Calculated properties

## tBuCOOH adsorbed on Co(0001), with a full layer of H in fcc hollows, coverage 1.19 per nm², intact
rev-vdW-DF2 results
remark: not checked against measurements
binding energy to the surface (negative if bound): -0.41 eV

## Si(111), with one H on each top Si atom, ordered monolayer of the alkene C14H25F3 (Si-H* + R-CH=CH2 → Si-CH2CH2R*, R = 12,12,12-trifluorododecyl), 3.91 molecules per nm², 2 per cell
BEEF-vdW on rev-vdW-DF2 geometries results
remark: this kind of calculation missed its lab check; such changes were mostly too negative
work function change upon coating (vacuum level shift, no band bending): 0.38 eV

## ZrO2:Ba (Pca2₁, 3.12% cation-site substitution, 1.56% of O sites vacant for charge balance), film orientation (111), +2% biaxial strain, Zr31BaO63 simulation cell, one quasi-random structure
r2SCAN+rVV10 results
mean qB(Ba): 1.54 e
mean qB(Zr): 2.69 e
mean qB(O): -1.35 e

## the gas-phase reaction AlI3 + H2S → AlI2(SH) + HI
PBE0-D3(BJ) results
remark: not checked against measurements
ΔH(298 K) of reaction: 32.1 kJ/mol
reaction entropy at a temperature of 298 K and a pressure of 1 bar: 9 J/(mol K)